amorphous oxide of Ga and Zn in the atomic ratio 5:1, O atom (of a hydroxyl; neighbours Ga at 1.97 Å (which has 4 O), Ga at 2.22 Å (5 O), Zn at 2.22 Å (5 O); H at 0.972 Å; 0.97 Å from the defect) at interstitial H (charge -1; as a hydroxyl; nearest metals Ga at 2.2 Å, Zn at 2.5 Å, Ga at 2.5 Å, Ga at 2.7 Å and Ga at 3.1 Å)
functional: DFT-r2SCAN
remark: such values missed their lab check; a learned potential made the glass; metals trap two of the electrons; includes a lasting rearrangement of the glass; the sign means little, as η is near 1
¹⁷O C_Q: -4.90 MHz
η_Q: 0.99

amorphous In-Ga-Zn oxide (In:Ga:Zn = 1:4:1), O atom (bonded to 1 In and 2 Ga; 3.64 Å from the defect) at interstitial H (charge -1; as a hydroxyl; nearest metals Ga at 2.4 Å, Ga at 2.4 Å, Ga at 2.5 Å, In at 2.6 Å and Ga at 2.8 Å)
functional: DFT-r2SCAN
remark: such values missed their lab check; a learned potential made the glass; metals trap two of the electrons, and in HSE06 such forms are almost never as stable as charge +1; includes a lasting rearrangement of the glass
¹⁷O C_Q: 5.81 MHz
η_Q: 0.46

amorphous oxide of Ga and Zn in the atomic ratio 1:5, O atom (bonded to 1 Ga and 3 Zn; 2.79 Å from the defect) at an O vacancy holding one H (charge -1; as H on metal; the missing O was bonded to 2 Ga and 1 Zn; nearest metals Ga at 1.4 Å, Ga at 1.6 Å, Zn at 1.7 Å, Zn at 3.2 Å and Zn at 3.3 Å)
functional: DFT-r2SCAN
remark: such values missed their lab check; a learned potential made the glass; it may ionize in a larger cell; metals trap two of the electrons, and in HSE06 such forms are almost never as stable as charge +1
¹⁷O C_Q: 3.06 MHz
η_Q: 0.39

amorphous Ga-Zn oxide (Ga:Zn = 1:2), O atom (bonded to 1 Ga and 3 Zn at 1.86 to 2.04 Å), defect-free, quenched sample 4
functional: r²SCAN with semicore states
remark: such values missed their lab check; a learned potential made the glass
¹⁷O C_Q: 2.49 MHz

amorphous oxide of In and Ga in the atomic ratio 1:5, O atom (bonded to 1 In and 2 Ga; 2.82 Å from the defect) at an O vacancy (charge 0; the missing O was bonded to 1 In and 2 Ga; nearest metals In at 1.4 Å, Ga at 1.5 Å, Ga at 2.5 Å, In at 3.4 Å and Ga at 3.6 Å)
functional: HSE06 on r²SCAN geometries
remark: such values missed their lab check; a learned potential made the glass
¹⁷O C_Q: 5.05 MHz

amorphous In-Ga-Zn-O (In:Ga:Zn = 1:2:1), O atom (bonded to 1 In, 1 Ga and 1 Zn; 2.76 Å from the defect) at an O vacancy with two H 2.2 and 4.7 Å away (charge +2; as one H on metal and a hydroxyl; the missing O was bonded to 2 In, 1 Ga and 1 Zn; the metals nearest to the vacant site are Zn at 2.0 Å, Ga at 2.1 Å, In at 2.5 Å, In at 2.9 Å and Ga at 3.2 Å)
functional: HSE06 on r²SCAN geometries
remark: such values missed their lab check; a learned potential made the glass
¹⁷O C_Q: 4.53 MHz

amorphous oxide of In and Ga in the atomic ratio 2:1, O atom (bonded to 1 In and 2 Ga at 1.83 to 2.19 Å), quenched structure 3, no defects
functional: r²SCAN with semicore states
remark: such values missed their lab check; a learned potential made the glass
¹⁷O C_Q: 6.21 MHz

amorphous In-Ga-Zn oxide (In:Ga:Zn = 2:1:3), O atom (bonded to 1 In, 1 Ga and 1 Zn; 3.70 Å from the defect) at interstitial H (charge -1; as a hydroxyl; nearest metals Zn at 2.5 Å, Zn at 2.6 Å, In at 2.8 Å, Ga at 3.0 Å and In at 3.2 Å)
functional: HSE06 on r²SCAN geometries
remark: such values missed their lab check; a learned potential made the glass; it may ionize in a larger cell; metals trap two of the electrons, and in HSE06 such forms are almost never as stable as charge +1; includes a lasting rearrangement of the glass
¹⁷O C_Q: 5.10 MHz

amorphous In-Ga-Zn oxide (In:Ga:Zn = 3:2:1), O atom (bonded to 1 In and 3 Ga; to 3 Ga without the defect; 2.56 Å from the defect) at interstitial H (charge +1; as a hydroxyl; nearest metals Ga at 2.4 Å, Ga at 2.6 Å, Ga at 2.6 Å, In at 2.6 Å and In at 2.9 Å)
functional: HSE06 on r²SCAN geometries
remark: such values missed their lab check; a learned potential made the glass
¹⁷O C_Q: 4.04 MHz

amorphous oxide of In and Zn in the atomic ratio 2:1, O atom (bonded to 3 In and 1 Zn at 2.06 to 2.30 Å), quenched structure 6, no defects
functional: r²SCAN with semicore states
remark: such values missed their lab check; a learned potential made the glass
¹⁷O C_Q: 1.46 MHz

amorphous oxide of Ga and Zn in the atomic ratio 2:1, O atom (bonded to 3 Ga at 1.81 to 1.92 Å), quenched structure 8, no defects
functional: LAK on r²SCAN geometries
remark: such values missed their lab check; a learned potential made the glass
¹⁷O C_Q: 5.59 MHz

amorphous In-Ga-Zn-O (In:Ga:Zn = 3:1:1), O atom (bonded to 4 In at 2.13 to 2.25 Å), quenched structure 8, no defects
functional: LAK on r²SCAN geometries
remark: such values missed their lab check; a learned potential made the glass; the sign means little, as η is near 1
¹⁷O C_Q: -2.55 MHz